Si(100)-(2×1), with one OH and one H on each dimer, and every OH on the same side of the row, I atom (bonded to Ti; one of 4 alike) of intact adsorbed TiI4, coverage 0.85 per nm² by r2SCAN+rVV10 (remark: the surface is metastable, as it has a lower form) → bond length I-Ti 2.62 Å, height above the adsorbate-free surface's top heavy atom 2.9 Å
bare monoclinic ZrO2(-111), I atom (in I3Ti; bonded to Ti) of reacted TiI4 (split into I3Ti (on O and Zr) and I (on Zr)), coverage 0.75 per nm² by r2SCAN+rVV10 (remark: other products may be lower) → bond length I-Ti 2.64 Å, height above the adsorbate-free surface's top heavy atom 3.9 Å